Computed values

Task: estimate the DFT (PBEsol) result for intergranular diffusion of Ru along the Σ5 (310)[001] symmetrical tilt boundary in fcc Ir (remark: the same calculation in r2SCAN missed its lab check).
Answer: barrier to ruthenium migration by an interstitial or interstitialcy mechanism along [001] 0.71 eV and barrier to ruthenium migration by an interstitial or interstitialcy mechanism along [1-30] 0.70 eV